Simulation summary

HSE06-D3(BJ)//r²SCAN+rVV10 run on amorphous HfO2 with 6.7×10¹⁴ OH/cm², reaction HfCl4 → HfCl3* + Cl* at a full inhibitor layer of 1,2-ethanedithiol (bound by ethanedithiol + OH* → C2H5S2* + H2O; 3.3 per nm²), less one molecule per cell,, 1.19 nm² cell (remark: not checked against measurements; one patch of a glass that a learned potential made; the inhibitors move aside, over an unknown barrier) finished: ΔEr for forming the adsorbed products from the non-interacting reactants = -1.74 eV
r²SCAN+rVV10 run on clean TiN(100), reaction [C4H9S]* + SiH3(NSi2H6) → NSi2H6* + [C4H9S]SiH3 at a full inhibitor layer of butanethiol (bound by BuSH → C4H9S* + ½ H2; 5.6 per nm²), less one molecule per cell,, 1.78 nm² cell (remark: not checked against measurements; its electronic state is in doubt; other bonds change too; the reference layer relaxed to a lower form) finished: ΔEr for forming the adsorbed products from the non-interacting reactants = 0.34 eV